First-principles data

- TiN(111), with a full layer of O in the places of the next N, and H on one O in three versus amorphous HfO2 with 6.7 OH per nm², initial uptake of MoO2Cl2 after the inhibitor butylphosphonic acid (100 Pa; a full layer wherever it stays), precursor at 10 Pa: transition-state theory on r²SCAN+rVV10 (no better than guessing on published processes) (remark: this method missed its lab check on sticking probabilities; first steps on ideal surfaces, not a film's selectivity; one patch of a glass that a learned potential made; the limits are for a further step that takes 1 s or no time; this approach missed its lab check on selectivity; uptake on HfO2 is rough; uptake on oxidised TiN is rough) lower limit of the base-10 logarithm of the rate of uptake on oxidised TiN relative to that on HfO2 at 250 °C 3.6, lower limit of the base-10 logarithm of the rate of uptake on oxidised TiN relative to that on HfO2 at 400 °C 2.8, lower limit of the base-10 logarithm of the rate of uptake on oxidised TiN relative to that on HfO2 at 550 °C 2.3, log10(rox-TiN/r_HfO2) upper bound (250 °C) 5.0, log10(rox-TiN/r_HfO2) upper bound (400 °C) 5.0, log10(rox-TiN/r_HfO2) upper bound (550 °C) 4.8